Calculated properties

compound, system, method, remark, result
amorphous InGaZnO_x (In/Ga/Zn molar ratio 5/1/3), "In atom (bonded to 5 O; 3.66 Å from the defect) at an O vacancy holding one H (charge +1; as H on metal; the missing O was bonded to 2 In and 2 Zn; nearest metals In at 1.9 Å, Zn at 2.0 Å, Zn at 2.4 Å, In at 2.6 Å and Ga at 3.5 Å)", r²SCAN, "not checked against measurements; a learned potential made the glass; without the cell's charged background, about 0.2 eV higher per unit of positive charge; with the core hole its sign may differ", initial-state ΔBE(In 1s) vs. the In mean in the defect-free film 0.03 eV; change in the atom's initial-state In 1s binding energy on introducing the defect -0.05 eV
atomic I adsorbed on Co/Si-terminated CoSi(100) precovered with 3.4 CH2CHCH2 per nm², 1.17 nm² cell, optB88-vdW//rev-vdW-DF2, the same calculation in rev-vdW-DF2 missed its lab check on clean surfaces, "adsorbate binding energy (negative = attractive) -2.76 eV; change in adsorbate binding energy from the clean surface (positive = weakened, negative = strengthened) -0.07 eV"